First-principles data

Calculations on SnGeSeTe [P2_1/m] (+2% uniaxial strain along [010]) with rVV10 yield a computed E_g of 0.5 eV.
With MS-PBEl, we obtain for Mg3Hg4S5Se2 [R3m] a computed E_g of 0.4 eV.